Relaxed structures from a DFT study of HCHO adsorbed on Mo(110) precovered with 4.5 N(CH3)2 per nm²

They can include metastable forms and reference structures, such as a clean host or a free molecule. Learned potentials proposed many of the starting structures, and made any amorphous part.

A slab (C11H32Mo64N5O), relaxed in rev-vdW-DF2 with the first 32 atoms held:
113
Lattice="10.9074 0 0 -3.6358 10.2836 0 0 0 22.5" pbc="T T F"
Mo 0 0 6
Mo 2.727 0 6
Mo 5.454 0 6
Mo 8.181 0 6
Mo -0.909 2.571 6
Mo 1.818 2.571 6
Mo 4.545 2.571 6
Mo 7.272 2.571 6
Mo -1.818 5.142 6
Mo 0.909 5.142 6
Mo 3.636 5.142 6
Mo 6.363 5.142 6
Mo -2.727 7.713 6
Mo 0 7.713 6
Mo 2.727 7.713 6
Mo 5.454 7.713 6
Mo 0.909 1.285 8.226
Mo 3.636 1.285 8.226
Mo 6.363 1.285 8.226
Mo 9.089 1.285 8.226
Mo 0 3.856 8.226
Mo 2.727 3.856 8.226
Mo 5.454 3.856 8.226
Mo 8.181 3.856 8.226
Mo -0.909 6.427 8.226
Mo 1.818 6.427 8.226
Mo 4.545 6.427 8.226
Mo 7.272 6.427 8.226
Mo -1.818 8.998 8.226
Mo 0.909 8.998 8.226
Mo 3.636 8.998 8.226
Mo 6.363 8.998 8.226
Mo 9.982 2.575 10.433
Mo 8.166 7.727 10.438
Mo -3.62 10.263 10.441
Mo 1.794 2.588 10.463
Mo 4.514 2.599 10.476
Mo 7.239 2.603 10.467
Mo -1.791 5.128 10.454
Mo 0.932 5.135 10.462
Mo 3.672 5.105 10.487
Mo 6.384 5.125 10.451
Mo -0.019 7.739 10.462
Mo 5.42 7.738 10.475
Mo 2.689 7.75 10.497
Mo -0.885 10.261 10.474
Mo 1.857 10.251 10.489
Mo 4.563 10.269 10.458
Mo 3.658 1.273 12.544
Mo 6.345 1.28 12.537
Mo 9.044 1.303 12.496
Mo -0.916 6.443 12.523
Mo 1.833 6.439 12.517
Mo 4.539 6.423 12.536
Mo 7.245 6.441 12.521
Mo 0.948 1.295 12.557
Mo 8.19 3.827 12.671
Mo -0.012 3.882 12.699
Mo -1.852 9.032 12.678
Mo 6.39 8.954 12.668
Mo 2.752 3.84 12.809
Mo 5.489 3.865 12.915
Mo 0.858 9.002 12.932
Mo 3.663 9.002 12.928
O 1.206 3.89 14.419
C 0.494 2.684 14.476
N 7.093 4.058 14.521
N -0.793 8.726 14.537
N 5.321 9.256 14.52
H 8.967 1.146 14.596
H 1.157 1.778 14.63
N 4.045 3.735 14.562
H 7.182 6.221 14.649
H -0.595 6.544 14.611
N 2.249 8.854 14.602
H 4.102 1.623 14.791
H 1.956 6.734 14.823
H 5.966 0.631 15.041
H 4.052 5.804 14.96
H 7.122 2.026 15.087
C 9.219 0.242 15.2
H 2.579 0.434 15.208
H 5.346 7.239 15.152
C -0.98 7.428 15.189
H -0.28 2.699 15.261
C 7.282 5.299 15.265
C 3.923 2.538 15.389
H -2.04 7.276 15.437
C 2.207 7.637 15.416
H 10.28 0.317 15.502
C 7.298 3.01 15.526
C 3.886 4.856 15.49
C 5.567 8.234 15.547
C -1.171 9.698 15.575
C 2.27 9.955 15.568
H 8.288 5.315 15.725
H 2.921 2.487 15.857
H 8.335 3.037 15.92
H 2.865 4.87 15.916
H 3.168 7.448 15.917
H 6.627 8.249 15.875
H -2.229 9.555 15.874
H 8.597 0.358 16.11
H 6.535 5.415 16.075
H -0.411 7.357 16.137
H 4.672 2.525 16.204
H 1.442 7.73 16.207
H 1.357 9.965 16.189
H 4.606 4.78 16.327
H 3.132 9.863 16.253
H 6.62 3.152 16.392
H 4.948 8.42 16.448
H -0.56 9.565 16.491

A slab (C11H32Mo64N5O), relaxed in rev-vdW-DF2 with the first 32 atoms held:
113
Lattice="10.9074 0 0 -3.6358 10.2836 0 0 0 22.5" pbc="T T F"
Mo 0 0 6
Mo 2.727 0 6
Mo 5.454 0 6
Mo 8.181 0 6
Mo -0.909 2.571 6
Mo 1.818 2.571 6
Mo 4.545 2.571 6
Mo 7.272 2.571 6
Mo -1.818 5.142 6
Mo 0.909 5.142 6
Mo 3.636 5.142 6
Mo 6.363 5.142 6
Mo -2.727 7.713 6
Mo 0 7.713 6
Mo 2.727 7.713 6
Mo 5.454 7.713 6
Mo 0.909 1.285 8.226
Mo 3.636 1.285 8.226
Mo 6.363 1.285 8.226
Mo 9.089 1.285 8.226
Mo 0 3.856 8.226
Mo 2.727 3.856 8.226
Mo 5.454 3.856 8.226
Mo 8.181 3.856 8.226
Mo -0.909 6.427 8.226
Mo 1.818 6.427 8.226
Mo 4.545 6.427 8.226
Mo 7.272 6.427 8.226
Mo -1.818 8.998 8.226
Mo 0.909 8.998 8.226
Mo 3.636 8.998 8.226
Mo 6.363 8.998 8.226
Mo 8.165 0.018 10.44
Mo 4.567 2.557 10.445
Mo 7.29 2.552 10.434
Mo 6.363 5.145 10.44
Mo -2.69 7.705 10.45
Mo 5.471 7.706 10.447
Mo 2.694 0.036 10.489
Mo 5.42 0.027 10.472
Mo 10.892 0.021 10.48
Mo -0.885 2.548 10.471
Mo 1.858 2.535 10.485
Mo 0.883 5.171 10.483
Mo 3.614 5.172 10.478
Mo 9.075 5.153 10.466
Mo 0.037 7.684 10.474
Mo 2.75 7.701 10.451
Mo 0.084 3.804 12.54
Mo 2.728 3.826 12.539
Mo 5.432 3.851 12.503
Mo -1.79 8.976 12.545
Mo 0.899 8.989 12.535
Mo 3.61 9.006 12.516
Mo 6.373 8.989 12.523
Mo 8.242 3.853 12.576
Mo 6.379 1.252 12.666
Mo 9.036 1.345 12.664
Mo 4.544 6.38 12.677
Mo 7.205 6.458 12.657
Mo -0.888 6.458 12.796
Mo 0.845 1.296 12.942
Mo 3.653 1.287 12.932
Mo 1.828 6.443 12.902
O 8.436 5.496 14.097
N 10.061 1.077 14.537
N 5.319 1.561 14.521
N 3.432 6.622 14.514
N 2.238 1.105 14.608
H 5.292 3.736 14.592
N 0.363 6.277 14.56
H 3.547 8.787 14.637
H 0.364 4.14 14.714
H 6.691 9.212 14.688
C 7.408 6.199 14.817
H -1.611 9.25 14.793
H 9.528 3.073 15.042
H 2.247 3.158 15.086
H 3.406 4.589 15.077
H 0.452 8.323 15.051
C 5.573 2.838 15.194
H 1.709 9.829 15.151
C 6.278 10.088 15.247
C 0.21 5.049 15.335
C 3.652 7.863 15.252
H 6.793 5.5 15.4
H 7.836 7.009 15.424
C -1.412 10.158 15.403
C 5.568 0.541 15.548
C 9.613 2.089 15.512
H 6.636 2.936 15.483
C 3.584 5.571 15.525
C 0.259 7.36 15.539
H 5.218 9.905 15.485
C 2.237 2.189 15.596
H 4.666 7.871 15.693
H -0.793 4.998 15.797
H 6.628 0.553 15.875
H 8.613 1.819 15.905
H -0.453 9.996 15.918
H 4.605 5.578 15.959
H -0.75 7.394 15.998
H 4.958 2.948 16.111
H 0.963 4.978 16.142
H 2.92 7.991 16.075
H 1.337 2.145 16.236
H 6.83 10.087 16.208
H -2.194 10.205 16.18
H 3.117 2.117 16.261
H -0.612 2.152 16.383
H 2.877 5.723 16.364
H 0.988 7.219 16.362
H 4.95 0.726 16.451

A slab (C11H32Mo64N5O), relaxed in rev-vdW-DF2 with the first 32 atoms held:
113
Lattice="10.9074 0 0 -3.6358 10.2836 0 0 0 22.5" pbc="T T F"
Mo 0 0 6
Mo 2.727 0 6
Mo 5.454 0 6
Mo 8.181 0 6
Mo -0.909 2.571 6
Mo 1.818 2.571 6
Mo 4.545 2.571 6
Mo 7.272 2.571 6
Mo -1.818 5.142 6
Mo 0.909 5.142 6
Mo 3.636 5.142 6
Mo 6.363 5.142 6
Mo -2.727 7.713 6
Mo 0 7.713 6
Mo 2.727 7.713 6
Mo 5.454 7.713 6
Mo 0.909 1.285 8.226
Mo 3.636 1.285 8.226
Mo 6.363 1.285 8.226
Mo 9.089 1.285 8.226
Mo 0 3.856 8.226
Mo 2.727 3.856 8.226
Mo 5.454 3.856 8.226
Mo 8.181 3.856 8.226
Mo -0.909 6.427 8.226
Mo 1.818 6.427 8.226
Mo 4.545 6.427 8.226
Mo 7.272 6.427 8.226
Mo -1.818 8.998 8.226
Mo 0.909 8.998 8.226
Mo 3.636 8.998 8.226
Mo 6.363 8.998 8.226
Mo 5.432 0.009 10.45
Mo 8.195 0.006 10.444
Mo 0.928 5.137 10.422
Mo 5.468 7.725 10.415
Mo 2.734 0.005 10.478
Mo 1.801 2.561 10.461
Mo 4.535 2.586 10.466
Mo 7.255 2.595 10.488
Mo 9.989 2.575 10.495
Mo -1.79 5.13 10.45
Mo 3.627 5.143 10.467
Mo 6.389 5.107 10.489
Mo -2.726 7.722 10.463
Mo 0.014 7.714 10.494
Mo 2.712 7.723 10.477
Mo -3.63 10.273 10.457
Mo 6.293 1.301 12.535
Mo -0.884 6.369 12.533
Mo 7.281 6.365 12.543
Mo 3.689 9.025 12.526
Mo 9.178 1.232 12.554
Mo 2.673 3.936 12.563
Mo 4.589 6.487 12.55
Mo 3.621 1.236 12.66
Mo 0.992 1.311 12.694
Mo -0.018 3.806 12.667
Mo -1.896 8.908 12.671
Mo 0.857 8.985 12.699
Mo 6.372 9.015 12.666
Mo 5.431 3.847 12.765
Mo 1.917 6.511 12.776
Mo 8.121 3.862 12.895
O 3.892 4.269 14.239
C 3.449 5.619 14.371
H 6.914 1.244 14.505
N 2.414 1.338 14.524
N 6.628 3.415 14.548
N -1.251 3.761 14.487
N 1.588 8.006 14.515
N 7.556 8.754 14.471
H 4.37 6.26 14.633
H 7.773 6.609 14.606
H 3.675 8.7 14.59
H 9.276 1.668 14.783
H -1.08 5.835 14.83
H -0.762 9.561 14.808
H 1.752 3.315 14.999
H 0.2 0.492 15.097
C 6.451 2.076 15.117
H -0.349 7.483 15.185
C 7.52 7.507 15.222
C 2.761 8.537 15.218
H 5.388 1.867 15.329
C 9.589 2.578 15.34
H 6.335 5.365 15.315
H 2.803 5.712 15.263
C 2.897 0.229 15.363
C -1.059 4.889 15.393
C 2.211 2.438 15.481
C 7.194 9.783 15.461
C 0.654 7.652 15.592
H 3.938 0.406 15.695
C 6.369 4.334 15.668
H 6.533 7.352 15.701
H 2.524 9.492 15.722
H 6.104 9.77 15.669
H -0.349 2.355 15.813
H -0.083 4.819 15.91
H 3.161 2.752 15.951
H -2.616 7.499 16.023
H 3.121 7.83 15.995
H 7.004 1.956 16.071
H 5.394 4.104 16.137
H 0.994 6.745 16.129
H 8.853 2.727 16.151
H 9.055 4.95 16.164
H 2.287 0.114 16.278
H 1.54 2.096 16.295
H 0.585 8.465 16.341
H 7.148 4.238 16.449
H -3.2 9.594 16.423

A slab (C10H30Mo64N5), relaxed in rev-vdW-DF2 with the first 32 atoms held:
109
Lattice="10.9074 0 0 -3.6358 10.2836 0 0 0 22.5" pbc="T T F"
Mo 0 0 6
Mo 2.727 0 6
Mo 5.454 0 6
Mo 8.181 0 6
Mo -0.909 2.571 6
Mo 1.818 2.571 6
Mo 4.545 2.571 6
Mo 7.272 2.571 6
Mo -1.818 5.142 6
Mo 0.909 5.142 6
Mo 3.636 5.142 6
Mo 6.363 5.142 6
Mo -2.727 7.713 6
Mo 0 7.713 6
Mo 2.727 7.713 6
Mo 5.454 7.713 6
Mo 0.909 1.285 8.226
Mo 3.636 1.285 8.226
Mo 6.363 1.285 8.226
Mo 9.089 1.285 8.226
Mo 0 3.856 8.226
Mo 2.727 3.856 8.226
Mo 5.454 3.856 8.226
Mo 8.181 3.856 8.226
Mo -0.909 6.427 8.226
Mo 1.818 6.427 8.226
Mo 4.545 6.427 8.226
Mo 7.272 6.427 8.226
Mo -1.818 8.998 8.226
Mo 0.909 8.998 8.226
Mo 3.636 8.998 8.226
Mo 6.363 8.998 8.226
Mo 8.162 0.01 10.441
Mo 4.566 2.561 10.446
Mo 7.286 2.563 10.437
Mo 9.081 5.147 10.448
Mo 6.357 5.16 10.447
Mo 2.692 0.037 10.483
Mo 5.419 0.029 10.47
Mo 10.892 0.018 10.478
Mo -0.882 2.543 10.472
Mo 1.854 2.534 10.491
Mo 0.886 5.158 10.467
Mo 3.609 5.17 10.481
Mo -2.713 7.702 10.455
Mo 0.029 7.683 10.483
Mo 2.746 7.696 10.456
Mo 5.47 7.705 10.453
Mo 0.027 3.846 12.533
Mo 2.726 3.837 12.54
Mo 5.445 3.876 12.529
Mo 8.187 3.88 12.535
Mo 0.901 9.016 12.531
Mo 3.607 9.005 12.52
Mo 6.381 8.963 12.536
Mo 7.292 6.423 12.611
Mo -1.801 8.986 12.553
Mo 6.379 1.256 12.671
Mo 9.039 1.307 12.655
Mo 4.561 6.387 12.683
Mo -0.913 6.476 12.703
Mo 0.833 1.299 12.932
Mo 3.645 1.299 12.935
Mo 1.838 6.432 12.896
N 10.042 1.104 14.538
N 5.309 1.56 14.525
N 0.295 6.286 14.507
N 3.414 6.629 14.507
N 2.222 1.131 14.604
H 5.324 3.742 14.618
H 3.521 8.795 14.639
H 0.305 4.147 14.698
H 6.709 9.247 14.716
H -1.655 9.282 14.806
H 9.426 3.089 14.99
H 0.39 8.337 14.981
H 2.207 3.189 15.068
H 3.413 4.592 15.059
H 1.682 9.823 15.15
C 5.56 2.829 15.215
C 0.134 5.067 15.297
C 3.613 7.869 15.253
C 6.274 10.12 15.263
C -1.427 10.188 15.406
C 5.548 0.532 15.548
C 9.565 2.123 15.49
H 6.614 2.912 15.534
C 3.575 5.574 15.514
C 0.19 7.378 15.477
H 5.215 9.92 15.491
C 2.204 2.222 15.583
H -0.878 5.019 15.739
H 4.618 7.878 15.716
H 6.608 0.535 15.876
H 8.586 1.82 15.909
H 4.596 5.593 15.946
H -0.824 7.423 15.922
H -0.462 10.017 15.906
H 4.92 2.939 16.114
H 0.875 5.012 16.12
H 2.861 7.991 16.058
H 1.3 2.174 16.216
H 6.815 10.141 16.23
H -2.197 10.248 16.194
H -0.649 2.249 16.346
H 3.079 2.165 16.256
H 2.857 5.712 16.348
H 0.915 7.241 16.305
H 4.931 0.721 16.451
